Formula  Case  Functional  Remark  Result
amorphous SiO2 with 4.1 OH per nm²  reaction [C2H3O2]* + Ru(C6H6)(chd) → [C2H3O2]Ru(C6H6)* + chd (Ru(C6H6)(chd) = (benzene)(1,3-cyclohexadiene)ruthenium) at a full inhibitor layer of acetic acid (bound by AcOH + OH* → C2H3O2* + H2O; 3.4 per nm²), 1.45 nm² cell, gas at 10 Pa  transition-state theory on HSE06-D3(BJ)//r2SCAN+rVV10  not checked against measurements; from a constrained structure, not a true saddle; one patch of a glass that a learned potential made; the products lie above the transition state; the slab has a lower form; with estimated vibrations  log10 of the rate constant from the adsorbed state in s⁻¹ at 250 °C -18.0
a-Al2O3 slab with 7.2 surface OH per nm²  reaction O-H* + MoO2Cl2 → O-MoO2Cl* + HCl at a full inhibitor layer of butyltrihydroxysilane (bound by Si(nBu)(OH)3 + OH* → SiC4H11O3* + H2O; 3.6 per nm²), 1.11 nm² cell, gas at 10 Pa  transition-state theory on HSE06-D3(BJ)//r2SCAN+rVV10  not checked against measurements; from a constrained structure, not a true saddle; one patch of a glass that a learned potential made; the slab has a lower form; with estimated vibrations  log10 of the rate constant from the adsorbed state in s⁻¹ at 400 °C 5.0
amorphous Si3N4 with 4.3 NH2 and 4.3 NH per nm²  reaction Ru(tmm)(CO)3 → Ru(tmm)(CO)2* + CO (Ru(tmm)(CO)3 = tricarbonyl(trimethylenemethane)ruthenium) at a full inhibitor layer of butanoic acid (bound by nPrCOOH + NH2* → C4H7O2* + NH3; 4.3 per nm²), less one molecule per cell,, 1.16 nm² cell, gas at 10 Pa  transition-state theory on rev-vdW-DF2//r2SCAN+rVV10  not checked against measurements; its edge-sharing tetrahedra may be unusually reactive; one patch of a glass that a learned potential made; the slab has a lower form; with estimated vibrations  log10 of the rate constant from the adsorbed state in s⁻¹ at 250 °C -8.2
bare W(110)  reaction OctSH → C8H17S* + H* (OctSH = 1-octanethiol), 1.48 nm² cell, gas at 10 Pa  transition-state theory on optB88-vdW//r2SCAN+rVV10  r2SCAN+rVV10 missed its lab check on sticking probabilities; crowded by its periodic images; with estimated vibrations  log10 of the rate constant from the adsorbed state in s⁻¹ at 250 °C 9.5
clean Ru(0001)  reaction HfCp(NMe2)3 → Hf(C5H5)(NMe2)2* + NMe2* (HfCp(NMe2)3 = (cyclopentadienyl)tris(dimethylamido)hafnium) at a full inhibitor layer of 1-hexyne (bound by BuCCH → C6H9* + ½ H2; 6.3 per nm²), less one molecule per cell,, 1.57 nm² cell, gas at 10 Pa  transition-state theory on optB88-vdW//r2SCAN+rVV10  not checked against measurements; a structure isn't fully relaxed; a surface atom is drawn up, over an unknown barrier; from a constrained structure, not a true saddle; with estimated vibrations  log10 of the rate constant from the adsorbed state in s⁻¹ at 250 °C -55.9
amorphous HfO2 with 6.7 OH per nm²  reaction [C6H6N]* + HfCp(NMe2)3 → NMe2* + [C6H6N]Hf(C5H5)(NMe2)2 (HfCp(NMe2)3 = (cyclopentadienyl)tris(dimethylamido)hafnium) at a full inhibitor layer of aniline (bound by aniline + OH* → C6H6N* + H2O; 4.2 per nm²), 1.19 nm² cell, gas at 10 Pa  transition-state theory on rev-vdW-DF2//r2SCAN+rVV10  not checked against measurements; from a constrained structure, not a true saddle; one patch of a glass that a learned potential made; with estimated vibrations  log10 of the rate constant from the adsorbed state in s⁻¹ at 250 °C -26.4
TiN (100), bare  reaction Ru(EtCp)(dmpd) → Ru(EtCp)* + dmpd* (Ru(EtCp)(dmpd) = (2,4-dimethylpentadienyl)(ethylcyclopentadienyl)ruthenium) at a full inhibitor layer of pyridine (bound by pyridine → C5H4N* + ½ H2; 4.5 per nm²), 1.78 nm² cell, gas at 10 Pa  transition-state theory on optB88-vdW//r2SCAN+rVV10  not checked against measurements; from a constrained structure, not a true saddle; its electronic state is in doubt; with estimated vibrations  log10 of the rate constant from the adsorbed state in s⁻¹ at 250 °C -72.2
bare Mo(110)  reaction [C5H7O2]* + Ru(EtCp)2 → EtCp* + [C5H7O2]Ru(EtCp)* (Ru(EtCp)2 = bis(ethylcyclopentadienyl)ruthenium) at a full inhibitor layer of acetylacetone (enol) (bound by Hacac → C5H7O2* + ½ H2; 3.3 per nm²), less one molecule per cell,, 1.54 nm² cell, gas at 10 Pa  transition-state theory on optB88-vdW//r2SCAN+rVV10  not checked against measurements; from a constrained structure, not a true saddle; the reference layer relaxed to a lower form; with estimated vibrations  log10 of the rate constant from the adsorbed state in s⁻¹ at 250 °C -33.2